DFT results

crystal, symmetry, case, experiment, theory, remark, result
CuAgAl2Br8, "C2, monoclinic", -, -, DD-RSH-CAM, -, computed energy gap 6.22 eV
ordered Hg0.4Cd0.6S0.8Se0.2, "R3m, rhombohedral", -, -, PET-OMat-S (machine-learned potential), -, atomic volume 27.2 Å3/atom
TiNiAl4, "Amm2, orthorhombic", -, -, PBEsol+DMFT, -, maximum PM-phase persistent d-shell moment 0.164 μ_B; largest equal-time local magnetic moment of any d shell 1.653 μ_B; mass enhancement factor 1.153
V5Ni, "Cmmm, orthorhombic", P = 6 GPa, -, N12, -, D(E) averaged from about 0.2 eV below to about 0.2 eV above EF 1.237 states/eV per atom
NaBiSeTe, "R3m, rhombohedral", -, -, DFT (PBEsol), -, effective mass of electrons 0.14 m₀
LiGeNO, "Pmmn, orthorhombic", -, -, SCAN+rVV10, doubtful: the cell isn't fully relaxed, E_f -1.23 eV atom⁻¹
SnGeSi, "P-3m1, trigonal", shear strain of +5.4% between the [11-20] and [1-100] directions, -, DFT (r2SCAN), without LO-TO splitting, top zone-centre optical mode 429 cm⁻¹
CeZrPd2Sb2, "C2/m, monoclinic", "under uniaxial strain of +3% in the [11-20] direction, other dimensions fixed", -, DFT (PBEsol), -, "highest zone-center phonon frequency of the computed cell 184.8 cm⁻¹; max. atomic spin moment ms 0.776 μ_B; strain-induced change in total energy 11.09 meV per atom; uniaxial stress (+ tensile, − compressive) 5.404 GPa"
InAl2Sb3, I-4m2, -, -, DFT (r2SCAN), without LO-TO splitting, top zone-centre optical mode 329 cm⁻¹
RbLiZnS2, "I-4m2, tetragonal", -, -, DFT (PBEsol), -, E_f -1.16 eV atom⁻¹
3C-SiC, F-43m, "+1.5% biaxial strain in the (110) plane, other dimensions held", "unstrained SiC (3C, F-43m): band gap = 2.2 eV (298 K)", HSEsol, -, computed energy gap 2.08 eV
Ca3GaN, "Pm-3m, cubic", -, -, DFT-LDA, -, lowest zone-center optical phonon frequency (negative if imaginary) 98.62 cm⁻¹
ordered Ba2Zn0.5Cd0.5As2, "Cm, monoclinic", -, -, PET-OMat-S (machine-learned potential), doubtful: this method may have relaxed the cell to another structure than the given one, lowest zone-center optical phonon frequency (negative if imaginary) 44.88 cm⁻¹
TaRuRh2, "P4/mmm, tetragonal", -, -, DFT (r2SCAN), -, atomic volume 14.5 Å3/atom
TaVC, Cm, -, -, DFT (PBEsol), -, E_f -0.53 eV atom⁻¹
Cs2AuInH6, "Cm, monoclinic", -, -, DFT (r2SCAN), -, polycrystalline shear wave velocity 0.991 km s⁻¹; elastic Debye temperature θD 117.7 K